Computed values

transition-state theory on rev-vdW-DF2//r2SCAN+rVV10 (no better than guessing on published processes) run on bare Mo(110) versus amorphous SiO2 with 4.1 OH per nm², initial uptake of Mo(CO)6 after the inhibitor butylphosphonic acid (100 Pa; a full layer wherever it stays), precursor at 10 Pa (remark: this method missed its lab check on sticking probabilities; first steps on ideal surfaces, not a film's selectivity; one patch of a glass that a learned potential made; the slab has a lower form; this approach missed its lab check on selectivity; uptake on Mo(110) may be too low; uptake on SiO2 may be too high) finished: log10(R_Mo(110)/R_SiO2) for uptake at 150 °C = -64.2, log10(R_Mo(110)/R_SiO2) for uptake at 250 °C = -52.7